When an O atom (bonded to 1 In and 2 Ga at 1.84 to 2.22 Å) in amorphous oxide with a metal composition of In:Ga:Zn = 2:3:1 (defect-free, quenched sample 2) is calculated with r²SCAN with semicore states (remark: such values missed their lab check; a learned potential made the glass), the ¹⁷O quadrupole coupling C_Q (eQV_zz/h) is 5.58 MHz. When a Ga atom (neighbours O at 1.83, 1.89 and 1.96 Å; H at 1.57 Å; nearest metal Ga at 3.00 Å; 1.57 Å from the defect) at an O vacancy holding two H (charge +2; as one H on metal and a hydroxyl; the missing O was bonded to 1 Ga and 2 Zn; nearest metals Ga at 1.8 Å, Zn at 2.5 Å, Zn at 2.8 Å, In at 3.1 Å and Ga at 3.7 Å) in amorphous InGaZnO4 of low density (4.75 g/cm³) is calculated with r²SCAN ΔSCF (remark: not checked against measurements; a learned potential made the glass; without the cell's charged background, about 0.2 eV higher per unit of positive charge), the ΔE_B(Ga 2p) with respect to the pristine-film Ga average is 1.21 eV. We ran r²SCAN on HSE06 geometries on O-site C (CO) in ferroelectric orthorhombic HfO2 (charge -1, spin 1/2, on the O site with 4 Hf at a mean 2.18 Å, about C1 symmetry, nucleus: O with 4 Hf at 2.14 to 2.25 Å, 2.52 Å from the atom with the most spin) (remark: the electron may be partly the host's own; in a test radical the isotropic part was over 25% off the all-electron value) and found that its isotropic ¹⁷O HFCC is -32.8 MHz and its ¹⁷O anisotropic hfi parameter (A∥ − a)/2 is -10.1 MHz. When Zr-site Sn (SnZr) in baddeleyite (ZrO2) is calculated with r²SCAN with HSE06 band edges (remark: a further charge may be stable), the max. stable charge state q is 0.00 e and the lowest charge state that is stable is -2 e. We ran binary-encounter-Bethe (BEB) theory on Hartree-Fock orbitals with an ωB97M-V threshold on gaseous TaF4(OH) (name: tetrafluoro(hydroxo)tantalum) (remark: not checked against measurements; Hartree-Fock's electronic state may differ from DFT's) and found that its maximum total EI cross section is 8.43 Å² and its electron energy at which the ionization cross section peaks is 120 eV. When the gas-phase dissociative ionization e⁻ + tBuF → tBu + F⁺ + 2 e⁻ (parent molecule: tert-butyl fluoride) is calculated with B2GP-PLYP-D3(BJ)//ωB97X-D3(BJ) (remark: this method's mean absolute error is over its lab check's limit), the 0 K thermochemical limit for the reaction is 22.23 eV. When the band of the twist of CH2 bonded to C and Si (mixed with the rock of CH3 bonded to C; the lower in wavenumber of 2 such; one mode per cell) at the reacting site after the step O-H* + Si(nPr)Cl3 → O-Si(nPr)Cl2* + HCl on a-SiO2 (4.1 OH/nm²) (1.5 nm² cell) is calculated with r²SCAN+rVV10 (remark: such values missed their lab check in r2SCAN+rVV10; one small patch, and a learned potential made the glass; the product may have lower forms), the harmonic frequency is 1012 cm⁻¹. When the gas-phase oxidative addition Ru(chd)(CO)2 + CH4 → RuH(CH3)(chd)(CO)2 (chd: 1,3-cyclohexadiene) is calculated with PBE0-D3(BJ)//ωB97X-D3(BJ) (remark: the same calculation in ωB97M-V missed its lab check on activation energies), the enthalpy of the singlet transition state relative to the separated reactants at 298 K is 60.8 kJ/mol. We ran ωB97M-V//ωB97X-D3(BJ) on the gas-phase EI fragmentation pathway GeH(OH)2 + e⁻ → Ge(OH)2 + H⁺ + 2e⁻ (remark: not checked against measurements) and found that its 0 K thermochemical limit for the reaction is 14.46 eV. When H2O precursor or reactant on an unpassivated monoclinic WO3(001) surface (coverage 0.92 per nm², intact) is calculated with r²SCAN+rVV10, the slab deformation energy is 0.30 eV, the adsorbate strain energy (distortion/interaction analysis) is 0.02 eV, the interaction energy of the deformed adsorbate and surface is -1.56 eV, the E_ads,nl (nonlocal dispersion part of the adsorption energy) is -0.19 eV, the change in zero-point energy upon adsorption is 0.13 eV and the highest harmonic ν̃ of the adsorbate is 3639 cm⁻¹. We ran r²SCAN+rVV10//rev-vdW-DF2 on NH3* dissociation to NH2* + H* on the NiAl(110) surface exposing both Al and Ni (remark: not checked against measurements) and found that its energy of reaction with all species adsorbed separately is 0.07 eV. When the etch step *Ni + *OH + HCl(g) → *Ni-Cl + H2O(g) (HCl turning OH into H2O; once the site has reacted with 1 HCl) on pristine NiO(100) surface (1.38 nm² cell) is calculated with transition-state theory on r²SCAN+rVV10 (remark: not checked against measurements; a barrierless path may exist; no Hubbard U), the log10 of the rate per vacant site in s⁻¹ for barrier crossing from the gas phase, 1 Torr and 250 °C is 2.6, the log10 of the rate per vacant site in s⁻¹ for barrier crossing from the gas phase, 1 Torr and 600 °C is 2.8, the log10 of the surface reaction rate constant in s⁻¹ at 25 °C, from the adsorbed state is 2.3, the log10 of the surface reaction rate constant in s⁻¹ at 250 °C, from the adsorbed state is 6.8 and the log10 of the surface reaction rate constant in s⁻¹ at 600 °C, from the adsorbed state is 9.2. When an isolated pair of neutral Mo and Xe atoms (lowest electronic state found, positive if the Xe end is positive) is calculated with scalar-relativistic r²SCAN, the μ(R = 1.4 Å) is 0.02 D, the μ(R = 1.5 Å) is -0.59 D, the μ(R = 1.6 Å) is -0.64 D, the μ(R = 1.8 Å) is -0.43 D, the μ(R = 2 Å) is 0.02 D and the μ(R = 2.2 Å) is 3.81 D. We ran r²SCAN+rVV10 on a single Cu adatom on W(110) with Si in a quarter of its top layer (remark: this method missed its lab check on metal adatoms; the added element's arrangement is assumed) and found that its energy of adsorption from the free atom (negative for stable adsorption) is -3.857 eV. We ran r²SCAN+rVV10 on a slab model of the orthorhombic Pca21 Hf0.5Zr0.5O2 (101) surface (free-standing, 8 cation layers) (polar axis c, Hf and Zr in alternate planes, with 2 H2O taken up on each face per 37 Å² cell) (remark: the same calculation in HSE06 missed its lab check; it may have no barrier to the lower form; sensitive to the arrangement of H; only metastable; the k-mesh can miss a band edge) and found that its ionisation potential from the bulk valence band maximum at the positively polarised face is 4.90 eV and its IE from the bulk valence band edge (P⁻ face) is 7.89 eV. We ran HSE06 on r²SCAN geometries (VASP) on Bi_Ge at the (111) intrinsic stacking fault in Ge (No. 227) (charge +1, relative to its site in the bulk) (remark: not checked against measurements) and found that its E_site at d = 0.4 Å from the fault center (hexagonal layer) is -0.067 eV and its E_site at d = 2.9 Å from the fault center (hexagonal layer) is -0.049 eV.